Computed values

dipalladium silicide in #189, vacancy-mediated migration of Cu, on Pd's site, paired with a vacancy of Pd / optB86b-vdW on r²SCAN geometries (remark: not checked against measurements; activation energies built on it missed their lab check) / E_m along [001]: 0.94 eV / upper limit on the migration energy for diffusion in all three dimensions: 1.04 eV / highest saddle-point energy for solute jumps, relative to the most stable solute–vacancy pair: 0.84 eV
nickel disilicide in #225, vacancy-mediated migration of Ru, on Ni's site, paired with a vacancy of Ni / RPBE on r²SCAN geometries (remark: not checked against measurements; an upper bound; activation energies built on it missed their lab check) / E_m (3D): 3.53 eV / highest saddle-point energy for solute jumps, relative to the most stable solute–vacancy pair: 3.53 eV
niobium subnitride in #162, vacancy-mediated migration of La, on Nb's site, paired with a vacancy of Nb / PBEsol on r²SCAN geometries (remark: not checked against measurements; activation energies built on it missed their lab check) / activation energy for migration within the (001) plane: 4.01 eV / upper limit on the migration energy for diffusion in all three dimensions: 4.26 eV / highest saddle-point energy for solute jumps, relative to the most stable solute–vacancy pair: 3.98 eV
WC in P-6m2, Rh migration by the interstitial mechanism / optB86b-vdW on r²SCAN geometries (remark: not checked against measurements) / activation energy for migration within the (001) plane: 1.05 eV / upper limit on the migration energy for diffusion in all three dimensions: 3.66 eV / highest saddle-point energy along the Rh diffusion path relative to bulk Rh: 11.59 eV
divanadium nitride in #162, vacancy-mediated migration of Ir, on V's site, paired with a vacancy of V / optB86b-vdW on r²SCAN geometries (remark: not checked against measurements; activation energies built on it missed their lab check) / activation energy for migration within the (001) plane: 2.65 eV / upper limit on the migration energy for diffusion in all three dimensions: 3.38 eV / highest saddle-point energy for solute jumps, relative to the most stable solute–vacancy pair: 2.08 eV
TiSi2 in Cmcm, Pt migration by the vacancy mechanism, on Ti's site, paired with a vacancy of Ti, axes a < c < b / RPBE on r²SCAN geometries (remark: not checked against measurements; activation energies built on it missed their lab check) / E_m along [001]: 3.68 eV / upper limit on the migration energy for diffusion in all three dimensions: 5.50 eV / highest saddle-point energy for solute jumps, relative to the most stable solute–vacancy pair: 3.68 eV
titanium monosilicide in #62, Mg diffusing interstitially, axes b < c < a / RPBE on r²SCAN geometries (remark: not checked against measurements) / E_m along [010]: 1.71 eV / E_m (3D): 1.73 eV / highest saddle-point energy along the Mg diffusion path relative to bulk Mg: 7.00 eV / true interstitial energy above the ground-state configuration on a host lattice site: 0.39 eV / diffusion barrier between interstitial sites, excluding paths that rest on a host atom's site: 1.32 eV
diffusion of the pair of substitutional Ag and a vacancy on Al sites along the Σ5 (210)[001] symmetric tilt grain boundary in L12 Al3Sc / r2SCAN (remark: not checked against measurements) / activation energy for migration along [001]: 0.92 eV / activation energy for migration along [1-20]: 1.12 eV / lowest-direction migration energy relative to bulk: -0.19 eV / migration barrier in the easiest direction minus the bulk's, plus the segregation energy: -1.65 eV